Within RPBE//rev-vdW-DF2, the net deposition reaction NbF<sub>5</sub> (g) + 13⁄2 SiH<sub>3</sub>Cl (g) -> NbSi<sub>2</sub> (s) + 5⁄4 SiF<sub>4</sub> (g) + 13⁄4 SiH<sub>2</sub>Cl<sub>2</sub> (g) + 13⁄2 H<sub>2</sub> (g) (remark: this method missed its lab check, putting depositions too far uphill) is found to have an electronic contribution to the reaction energy of -2.93 eV, a free energy of reaction, ΔG<sub>r</sub>, at 200 °C and a partial pressure of 1 bar for each gas of -4.45 eV, a free energy of reaction, ΔG<sub>r</sub>, at 300 °C and a partial pressure of 1 bar for each gas of -4.74 eV and a free energy of reaction, ΔG<sub>r</sub>, at 400 °C and a partial pressure of 1 bar for each gas of -5.03 eV. the reaction MoOCl4(g) + 2 Si2Cl6(g) + 5 H2(g) → MoSi2(s) + SiCl4(g) + SiCl3OH(g) + 9 HCl(g) was studied in optB88-vdW//rev-vdW-DF2 (remark: this method missed its lab check, putting depositions too far uphill), where its electronic contribution to the reaction energy equals 2.95 eV, its free energy of reaction, ΔG<sub>r</sub>, at 200 °C and a partial pressure of 1 bar for each gas equals 0.87 eV, its free energy of reaction, ΔG<sub>r</sub>, at 300 °C and a partial pressure of 1 bar for each gas equals 0.42 eV and its free energy of reaction, ΔG<sub>r</sub>, at 400 °C and a partial pressure of 1 bar for each gas equals -0.01 eV. the reaction Mo(CH2CHCH2)Cp(CO)2(g) + 3 CH3CH2OH(g) → Mo(s) + 8/3 CH3CHCH2(g) + 3 CH3CHO(g) + 2 CO(g) was studied in rev-vdW-DF2 (remark: this method missed its lab check, putting depositions too far uphill), where its electronic contribution to the reaction energy equals 3.20 eV, its free energy of reaction, ΔG<sub>r</sub>, at 200 °C and a partial pressure of 1 bar for each gas equals -0.30 eV, its free energy of reaction, ΔG<sub>r</sub>, at 300 °C and a partial pressure of 1 bar for each gas equals -0.94 eV and its free energy of reaction, ΔG<sub>r</sub>, at 400 °C and a partial pressure of 1 bar for each gas equals -1.57 eV. the reaction Ru(C2H5)Cp(CO)2(g) + 6 H2(g) + NH3(g) → Ru(s) + HCN(g) + 2 CO(g) + 6 CH4(g) was studied in RPBE//rev-vdW-DF2 (remark: this method missed its lab check, putting depositions too far uphill), where its electronic contribution to the reaction energy equals -3.47 eV, its free energy of reaction, ΔG<sub>r</sub>, at 200 °C and a partial pressure of 1 bar for each gas equals -4.02 eV, its free energy of reaction, ΔG<sub>r</sub>, at 300 °C and a partial pressure of 1 bar for each gas equals -4.26 eV and its free energy of reaction, ΔG<sub>r</sub>, at 400 °C and a partial pressure of 1 bar for each gas equals -4.48 eV. Within rev-vdW-DF2, the reaction 3 IrCl(CO)3(g) + 13 SiH2I2(g) → Ir3Si5(s) + 13/2 SiI4(g) + 3/2 SiCl2(g) + 9 CO(g) + 13 H2(g) (remark: this method missed its lab check, putting depositions too far uphill) is found to have an electronic contribution to the reaction energy of -0.27 eV, a free energy of reaction, ΔG<sub>r</sub>, at 200 °C and a partial pressure of 1 bar for each gas of -8.06 eV, a free energy of reaction, ΔG<sub>r</sub>, at 300 °C and a partial pressure of 1 bar for each gas of -9.49 eV and a free energy of reaction, ΔG<sub>r</sub>, at 400 °C and a partial pressure of 1 bar for each gas of -10.93 eV. the reaction Pt(PF3)4(g) + 1/2 Si2H6(g) → PtSi(s) + 4 PF3(g) + 3/2 H2(g) was studied in optB88-vdW//rev-vdW-DF2 (remark: this method missed its lab check, putting depositions too far uphill), where its electronic contribution to the reaction energy equals 0.19 eV, its free energy of reaction, ΔG<sub>r</sub>, at 200 °C and a partial pressure of 1 bar for each gas equals -2.85 eV, its free energy of reaction, ΔG<sub>r</sub>, at 300 °C and a partial pressure of 1 bar for each gas equals -3.42 eV and its free energy of reaction, ΔG<sub>r</sub>, at 400 °C and a partial pressure of 1 bar for each gas equals -3.98 eV. the reaction Rh(acac)(cod)(g) + 11 HCOOH(g) → Rh(s) + 24 CO(g) + 41/2 H2(g) (acac: acetylacetonate, cod: 1,5-cyclooctadiene) was studied in r2SCAN+rVV10//rev-vdW-DF2 (remark: this method missed its lab check, putting depositions too far uphill), where its electronic contribution to the reaction energy equals 33.75 eV, its free energy of reaction, ΔG<sub>r</sub>, at 200 °C and a partial pressure of 1 bar for each gas equals 6.60 eV, its free energy of reaction, ΔG<sub>r</sub>, at 300 °C and a partial pressure of 1 bar for each gas equals 2.07 eV and its free energy of reaction, ΔG<sub>r</sub>, at 400 °C and a partial pressure of 1 bar for each gas equals -2.50 eV. Within RPBE//rev-vdW-DF2, the reaction 2 Co(acac)3(g) + 9 Al(N(CH3)2)3(g) → Co2Al9(s) + 6 CH3CHCH2(g) + 15 CH3NCH2(g) + 6 C2H4(g) + 12 HCN(g) + 12 CO(g) + 57/2 H2(g) (acac: acetylacetonate) (remark: this method missed its lab check, putting depositions too far uphill) is found to have an electronic contribution to the reaction energy of 53.78 eV, a free energy of reaction, ΔG<sub>r</sub>, at 200 °C and a partial pressure of 1 bar for each gas of -4.68 eV, a free energy of reaction, ΔG<sub>r</sub>, at 300 °C and a partial pressure of 1 bar for each gas of -14.85 eV and a free energy of reaction, ΔG<sub>r</sub>, at 400 °C and a partial pressure of 1 bar for each gas of -25.04 eV. the reaction Ti(N(CH3)2)3Cp(g) + 2/3 Si3H8(g) → TiSi2(s) + 3 CH3NCH2(g) + 5/2 C2H4(g) + 5/3 H2(g) was studied in r2SCAN+rVV10//rev-vdW-DF2 (remark: this method missed its lab check, putting depositions too far uphill), where its electronic contribution to the reaction energy equals 4.19 eV, its free energy of reaction, ΔG<sub>r</sub>, at 200 °C and a partial pressure of 1 bar for each gas equals 0.11 eV, its free energy of reaction, ΔG<sub>r</sub>, at 300 °C and a partial pressure of 1 bar for each gas equals -0.68 eV and its free energy of reaction, ΔG<sub>r</sub>, at 400 °C and a partial pressure of 1 bar for each gas equals -1.46 eV. Within optB88-vdW//rev-vdW-DF2, the reaction Ir(EtCp)(cod)(g) + SiHCl3(g) + 7/2 H2(g) → IrSi(s) + cyclo[C(CHCH3)CHCHCHCH](g) + 2 C2H4(g) + C2H2(g) + 2 CH4(g) + 3 HCl(g) (cod: 1,5-cyclooctadiene) (remark: this method missed its lab check, putting depositions too far uphill) is found to have an electronic contribution to the reaction energy of 3.00 eV, a free energy of reaction, ΔG<sub>r</sub>, at 200 °C and a partial pressure of 1 bar for each gas of -0.25 eV, a free energy of reaction, ΔG<sub>r</sub>, at 300 °C and a partial pressure of 1 bar for each gas of -0.93 eV and a free energy of reaction, ΔG<sub>r</sub>, at 400 °C and a partial pressure of 1 bar for each gas of -1.59 eV. the reaction TiCl4(g) + 5/2 SiHCl3(g) + 3/2 H2(g) → TiSi(s) + 3/2 SiCl4(g) + 11/2 HCl(g) was studied in r2SCAN+rVV10//rev-vdW-DF2 (remark: this method missed its lab check, putting depositions too far uphill), where its electronic contribution to the reaction energy equals 4.57 eV, its free energy of reaction, ΔG<sub>r</sub>, at 200 °C and a partial pressure of 1 bar for each gas equals 3.43 eV, its free energy of reaction, ΔG<sub>r</sub>, at 300 °C and a partial pressure of 1 bar for each gas equals 3.20 eV and its free energy of reaction, ΔG<sub>r</sub>, at 400 °C and a partial pressure of 1 bar for each gas equals 2.97 eV. the reaction Ir(CH2CHCH2)3(g) + 3/2 chd(g) → Ir(s) + 3/2 C6H6(g) + 3 CH3CHCH2(g) (chd: 1,3-cyclohexadiene) was studied in optB88-vdW//rev-vdW-DF2 (remark: this method missed its lab check, putting depositions too far uphill), where its electronic contribution to the reaction energy equals -2.62 eV, its free energy of reaction, ΔG<sub>r</sub>, at 200 °C and a partial pressure of 1 bar for each gas equals -4.41 eV, its free energy of reaction, ΔG<sub>r</sub>, at 300 °C and a partial pressure of 1 bar for each gas equals -4.77 eV and its free energy of reaction, ΔG<sub>r</sub>, at 400 °C and a partial pressure of 1 bar for each gas equals -5.12 eV. Within RPBE//rev-vdW-DF2, the reaction Ir(CH2CHCH2)3(g) + AlI3(g) + 3/2 H2(g) → IrAl(s) + 3 CH3CHCH2(g) + 3/2 I2(g) (remark: this method missed its lab check, putting depositions too far uphill) is found to have an electronic contribution to the reaction energy of -1.69 eV, a free energy of reaction, ΔG<sub>r</sub>, at 200 °C and a partial pressure of 1 bar for each gas of -2.56 eV, a free energy of reaction, ΔG<sub>r</sub>, at 300 °C and a partial pressure of 1 bar for each gas of -2.78 eV and a free energy of reaction, ΔG<sub>r</sub>, at 400 °C and a partial pressure of 1 bar for each gas of -2.99 eV. the reaction 2 Ru(acac)3(g) + 21/2 [AlH(CH3)2]2(g) → Ru2Al3(s) + 4 AlH2(acac)(g) + 14 Al(CH3)3(g) + 2 Hacac(g) + 11/2 H2(g) (Hacac: acetylacetone (enol), acac: acetylacetonate) was studied in RPBE//rev-vdW-DF2 (remark: this method missed its lab check, putting depositions too far uphill), where its electronic contribution to the reaction energy equals -4.73 eV, its free energy of reaction, ΔG<sub>r</sub>, at 200 °C and a partial pressure of 1 bar for each gas equals -15.19 eV, its free energy of reaction, ΔG<sub>r</sub>, at 300 °C and a partial pressure of 1 bar for each gas equals -17.18 eV and its free energy of reaction, ΔG<sub>r</sub>, at 400 °C and a partial pressure of 1 bar for each gas equals -19.18 eV. the reaction Co(iPr-amd)2(g) + 2 SiH4(g) → CoSi2(s) + 2 CH3CCH(g) + 4 CH3CN(g) + C2H4(g) + 9 H2(g) (iPr-amd: N,N'-diisopropylacetamidinate) was studied in optB88-vdW//rev-vdW-DF2 (remark: this method missed its lab check, putting depositions too far uphill), where its electronic contribution to the reaction energy equals 8.70 eV, its free energy of reaction, ΔG<sub>r</sub>, at 200 °C and a partial pressure of 1 bar for each gas equals -2.08 eV, its free energy of reaction, ΔG<sub>r</sub>, at 300 °C and a partial pressure of 1 bar for each gas equals -3.95 eV and its free energy of reaction, ΔG<sub>r</sub>, at 400 °C and a partial pressure of 1 bar for each gas equals -5.83 eV. Within r2SCAN+rVV10//rev-vdW-DF2, the reaction 1/2 [Cu(Me-amd)]2(g) + [AlI3]2(g) + 5/2 H2(g) → CuAl2(s) + CH3CHNCH3(g) + HCN(g) + 6 HI(g) (Me-amd: N,N'-dimethylacetamidinate) (remark: this method missed its lab check, putting depositions too far uphill) is found to have an electronic contribution to the reaction energy of 7.81 eV, a free energy of reaction, ΔG<sub>r</sub>, at 200 °C and a partial pressure of 1 bar for each gas of 4.39 eV, a free energy of reaction, ΔG<sub>r</sub>, at 300 °C and a partial pressure of 1 bar for each gas of 3.77 eV and a free energy of reaction, ΔG<sub>r</sub>, at 400 °C and a partial pressure of 1 bar for each gas of 3.17 eV. Within RPBE//rev-vdW-DF2, the reaction 2 Ir(s) + B2H6(g) → 2 IrB(s) + 3 H2(g) (remark: not checked against measurements) is found to have an electronic contribution to the reaction energy of -0.65 eV, a free energy of reaction, ΔG<sub>r</sub>, at 200 °C and a partial pressure of 1 bar for each gas of -2.02 eV, a free energy of reaction, ΔG<sub>r</sub>, at 300 °C and a partial pressure of 1 bar for each gas of -2.23 eV and a free energy of reaction, ΔG<sub>r</sub>, at 400 °C and a partial pressure of 1 bar for each gas of -2.45 eV. the reaction 86 TiAl(s) + [Al(N(CH3)2)3]2(g) → 44 TiAl2(s) + 6 Ti2N(s) + 18 TiH2(s) + 12 TiC(s) was studied in RPBE//rev-vdW-DF2 (remark: this method missed its lab check, putting depositions too far uphill), where its electronic contribution to the reaction energy equals -40.90 eV, its free energy of reaction, ΔG<sub>r</sub>, at 200 °C and a partial pressure of 1 bar for each gas equals -39.25 eV, its free energy of reaction, ΔG<sub>r</sub>, at 300 °C and a partial pressure of 1 bar for each gas equals -38.27 eV and its free energy of reaction, ΔG<sub>r</sub>, at 400 °C and a partial pressure of 1 bar for each gas equals -37.35 eV. Within RPBE//rev-vdW-DF2, the reaction Ru(CH3)Cp(CO)2(g) → Ru(s) + 5 C(s) + CO2(g) + 2 CH4(g) (remark: this method missed its lab check, putting depositions too far uphill) is found to have an electronic contribution to the reaction energy of -2.81 eV, a free energy of reaction, ΔG<sub>r</sub>, at 200 °C and a partial pressure of 1 bar for each gas of -3.78 eV, a free energy of reaction, ΔG<sub>r</sub>, at 300 °C and a partial pressure of 1 bar for each gas of -3.96 eV and a free energy of reaction, ΔG<sub>r</sub>, at 400 °C and a partial pressure of 1 bar for each gas of -4.14 eV. Within rev-vdW-DF2, the reaction Ta(N(CH3)2)5(g) + 3 Al(CH3CH(CH2)CH3)3(g) → Al3Ta(s) + 9/2 CH3CH(CH3)CH3(g) + 9/2 CH3C(CH2)CH3(g) + 5 CH3NCH2(g) + 5/2 H2(g) (remark: this method missed its lab check, putting depositions too far uphill) is found to have an electronic contribution to the reaction energy of 5.69 eV, a free energy of reaction, ΔG<sub>r</sub>, at 200 °C and a partial pressure of 1 bar for each gas of -4.40 eV, a free energy of reaction, ΔG<sub>r</sub>, at 300 °C and a partial pressure of 1 bar for each gas of -6.27 eV and a free energy of reaction, ΔG<sub>r</sub>, at 400 °C and a partial pressure of 1 bar for each gas of -8.13 eV. Within r2SCAN+rVV10//rev-vdW-DF2, the reaction 3/4 WSi2(s) + WOCl4(g) → 1/2 SiO2(s) + 7/4 W(s) + SiCl4(g) (remark: this method missed its lab check, putting depositions too far uphill) is found to have an electronic contribution to the reaction energy of -3.29 eV, a free energy of reaction, ΔG<sub>r</sub>, at 200 °C and a partial pressure of 1 bar for each gas of -3.11 eV, a free energy of reaction, ΔG<sub>r</sub>, at 300 °C and a partial pressure of 1 bar for each gas of -3.08 eV and a free energy of reaction, ΔG<sub>r</sub>, at 400 °C and a partial pressure of 1 bar for each gas of -3.04 eV. the reaction 49/6 NiAl(s) + Ni(acac)2(g) → 11/6 Ni5Al3(s) + 4/3 Al2O3(s) + 13/2 C(s) + 7/2 CH4(g) (acac: acetylacetonate) was studied in r2SCAN+rVV10//rev-vdW-DF2 (remark: this method missed its lab check, putting depositions too far uphill), where its electronic contribution to the reaction energy equals -14.56 eV, its free energy of reaction, ΔG<sub>r</sub>, at 200 °C and a partial pressure of 1 bar for each gas equals -15.47 eV, its free energy of reaction, ΔG<sub>r</sub>, at 300 °C and a partial pressure of 1 bar for each gas equals -15.61 eV and its free energy of reaction, ΔG<sub>r</sub>, at 400 °C and a partial pressure of 1 bar for each gas equals -15.74 eV. Within rev-vdW-DF2, the reaction 16/3 CuAl2(s) + [CuCl]4(g) → 4/3 AlCl3(s) + 28/3 CuAl(s) (remark: this method missed its lab check, putting depositions too far uphill) is found to have an electronic contribution to the reaction energy of -7.70 eV, a free energy of reaction, ΔG<sub>r</sub>, at 200 °C and a partial pressure of 1 bar for each gas of -6.22 eV, a free energy of reaction, ΔG<sub>r</sub>, at 300 °C and a partial pressure of 1 bar for each gas of -5.92 eV and a free energy of reaction, ΔG<sub>r</sub>, at 400 °C and a partial pressure of 1 bar for each gas of -5.62 eV. the reaction Co(CO)4(g) → Co(s) + 2 C(s) + 2 CO2(g) was studied in optB88-vdW//rev-vdW-DF2 (remark: this method missed its lab check, putting depositions too far uphill), where its electronic contribution to the reaction energy equals -2.55 eV, its free energy of reaction, ΔG<sub>r</sub>, at 200 °C and a partial pressure of 1 bar for each gas equals -2.62 eV, its free energy of reaction, ΔG<sub>r</sub>, at 300 °C and a partial pressure of 1 bar for each gas equals -2.65 eV and its free energy of reaction, ΔG<sub>r</sub>, at 400 °C and a partial pressure of 1 bar for each gas equals -2.67 eV.